Computed values

Crystal & Symmetry & Theory & Result \\
\hline
SrGa$_2$S$_4$ & I422, tetragonal & DFT-HSE06 & reciprocal of the direction-averaged inverse hole effective mass 0.828 m_0; Hill shear modulus 22.22 GPa; VRH-averaged elastic modulus E 54.91 GPa; elastic stiffness coefficient c$_{11}$ 52.32 GPa; elastic stiffness coefficient c$_{12}$ 20.49 GPa; elastic stiffness coefficient c$_{13}$ 15.70 GPa \\
In$_2$Sn$_2$O$_7$ & C2/m, monoclinic & DFT-PBEsol & reciprocal of the direction-averaged inverse hole effective mass 2.244 m_0 \\
ordered Cd$_{0.6}$Hg$_{0.4}$Se$_{0.2}$Te$_{0.8}$ & Imm2, orthorhombic & DFT-r2SCAN & reciprocal of the direction-averaged inverse hole effective mass 0.105 m_0 \\
Sc3NO3 & P21/m & DFT-PBEsol & reciprocal of the direction-averaged inverse hole effective mass 1.153 m_0; Hill shear modulus 103.1 GPa; VRH-averaged elastic modulus E 260.9 GPa; Poisson's ratio (Voigt–Reuss–Hill average) 0.266; polycrystalline longitudinal elastic wave velocity v$_l$ 8.836 km/s \\